* MgO (space group #225), B–Ti complex (B_Mg–Ti_Mg), q = +3, point group Cs: HSE06 at r2SCAN's lattice ⟨d(B–O)⟩ over 3 O neighbors of the defect B 1.400 Å